Task: estimate the r2SCAN result for SrNiZnGe2 (space group I-4m2, No. 119).
Answer: minimum nickel–germanium bond distance d_min 2.47 Å, minimum zinc–germanium bond distance d_min 2.47 Å and minimum strontium–germanium bond distance d_min 3.26 Å

Q: What does r2SCAN+U give for Ac5Mo2O12 (space group C2/m)?
A: The minimum molybdenum–oxygen bond distance d_min is 1.95 Å and the minimum actinium–oxygen bond distance d_min is 2.52 Å.